DFT results

The reaction MoCp2H2 → C10H11Mo* + H* (by C-H scission; MoCp2H2 = bis(cyclopentadienyl)dihydridomolybdenum) at a full inhibitor layer of butanethiol (bound by BuSH → C4H9S* + ½ H2; 6.1 per nm²), less one molecule per cell, on clean W(110) surface (1.48 nm² cell) was studied in r2SCAN+rVV10 (remark: an unconfirmed saddle; the inhibitors move aside, over an unknown barrier; the reference layer relaxed to a lower form), where its reacting C-H distance at the transition state equals 1.38 Å, its reacting H-W distance at the transition state equals 1.82 Å and its reacting C-W distance at the transition state equals 2.33 Å.
The reaction Ru(EtCp)(dmpd) → C14H19Ru* + H* (by C-H scission; Ru(EtCp)(dmpd) = (2,4-dimethylpentadienyl)(ethylcyclopentadienyl)ruthenium) at a full inhibitor layer of butanethiol (bound by BuSH → C4H9S* + ½ H2; 6.1 per nm²), less one molecule per cell, on clean Cu(111) surface (1.48 nm² cell) was studied in r2SCAN+rVV10 (remark: an unconfirmed saddle), where its reacting C-H distance at the transition state equals 1.99 Å, its reacting H-Cu distance at the transition state equals 3.24 Å and its reacting C-Cu distance at the transition state equals 3.51 Å.
Within r2SCAN+rVV10, the reaction Ru(acac)3 → C15H20O6Ru* + H* (by C-H scission; Ru(acac)3 = tris(acetylacetonato)ruthenium) at a full inhibitor layer of acetic acid (bound by AcOH → C2H3O2* + ½ H2; 7.6 per nm²), less one molecule per cell, on bare Ru(0001) (1.57 nm² cell) is found to have a reacting C-H distance at the transition state of 1.64 Å, a reacting H-Ru distance at the transition state of 1.61 Å and a reacting C-Ru distance at the transition state of 2.27 Å.